| compound | space group | system | functional | remark | result |
|---|---|---|---|---|---|
| Ba<sub>6</sub>Sn<sub>2</sub>PbGe<sub>3</sub> | #5 | - | DFT-PBEsol | - | density of states within about 0.4 eV of the Fermi energy 0.498 states/eV per atom; arithmetic mean of the Voigt and Reuss shear moduli 17.07 GPa; modulus of elasticity (Hill average) 43.42 GPa; ω<sub>max</sub>(Γ) of the simulation cell 162.3 1/cm; formation energy referenced to the Amm2 phases of Ba<sub>2</sub>SnGe and Ba<sub>2</sub>PbGe 0.238 meV per atom; ν<sub>VRH</sub> 0.272 |
| ordered Ge<sub>0.25</sub>Si<sub>0.75</sub> | #187 | - | PET-MAD-S 1.6 (machine-learned potential) | - | atomic volume 20.8 Å³ per atom |
| HfMoGe<sub>2</sub> | #44 | - | PET-OMat-S (machine-learned potential) | - | arithmetic mean of the Voigt and Reuss shear moduli 26.54 GPa; modulus of elasticity (Hill average) 74.61 GPa; ν<sub>VRH</sub> 0.406; longitudinal sound speed in the polycrystalline material 4.194 km/s; S-wave velocity of the polycrystalline material 1.672 km/s; Debye temperature Θ<sub>D</sub> from the average sound velocity 213.8 K |
| B4As3N | P-43m | - | PBEsol0 | - | atomic volume 11.2 Å³ per atom |
| Co<sub>2</sub>CuAl | #139 | - | DFT-PBEsol | - | longitudinal sound speed in the polycrystalline material 5.878 km/s; S-wave velocity of the polycrystalline material 2.842 km/s; Debye temperature Θ<sub>D</sub> from the average sound velocity 425.0 K |
| ordered Sn<sub>0.2</sub>Ge<sub>0.8</sub>S<sub>0.2</sub>Se<sub>0.8</sub> | #160 | - | DFT-r2SCAN | - | formation energy per atom -0.22 eV/atom |
| fluorite-type platinum dialuminide | #225 | +2.25% [001]/[110] shear strain | DFT-r2SCAN | - | mean nearest-neighbor separation 2.547 Å; min. Al–1NN distance 2.547 Å; longest Al bond length in the first coordination shell 2.568 Å |
| TiIrCu<sub>4</sub> | #216 | - | HSE12 | - | theoretical E<sub>gap</sub> 0.00 eV |
| In<sub>2</sub>Ga<sub>4</sub>AlP<sub>7</sub> | #44 | uniaxially strained by +2% along [100], zero transverse strain | DFT (LDA) | - | theoretical E<sub>g</sub>^dir 0.925 eV |
| MoGe | #221 | - | PET-OMat-S (machine-learned potential) | - | formation energy per atom 0.13 eV/atom |
| Na2SnGeCl6 | R3 | -0.5% uniaxial strain along [1-100] | DFT (LDA) | - | strain energy 0.013 meV per atom; uniaxial normal stress (compression negative) -0.041 GPa |
| Pb<sub>7</sub>Se<sub>2</sub>Te<sub>5</sub> | #12 | - | rVV10 | doubtful | electron band mass 0.12 m0 |